Q: What does PBEsol on HSE06 geometries give for S on Si's site next to interstitial Cl in diamond cubic Si (Fd-3m) (charge 0, spin 1/2, about Cs symmetry, nucleus: Si with 4 Si at 2.35 to 2.36 Å, 5.61 Å from the atom with the most spin, mean of 2 alike)?
A: The ∫(ρ↑ − ρ↓) dV over the atom's Voronoi cell is 0.017 electrons.